r2SCAN+rVV10 predicts that C9H8MnO6 in P21 has a splitting between the top valence band and the next same-spin band of 0.00 eV. r2SCAN+U predicts that MoTl2Cl2F4 in No. 12 has a splitting between the top valence band and the next same-spin band of 0.11 eV. r2SCAN+rVV10 gives RaPtCl5 in C2/c a splitting between the top valence band and the next same-spin band of 0.00 eV. r2SCAN+U predicts that CoBO3 in No. 2 has a splitting between the top valence band and the next same-spin band of 0.04 eV. r2SCAN+U predicts that MnZnSiO5 in No. 2 has a splitting between the top valence band and the next same-spin band of 0.03 eV. r2SCAN predicts that NaCr(SeO4)2 in C2/m has a splitting between the top valence band and the next same-spin band of 0.12 eV. r2SCAN+rVV10 predicts that PuCdNa2Se4 in No. 10 has a splitting between the top valence band and the next same-spin band of 0.06 eV. r2SCAN+rVV10 predicts that C15H17CuN5O in No. 4 has a splitting between the top valence band and the next same-spin band of 0.00 eV and a ΔE to VB top of opposite spin of 0.47 eV.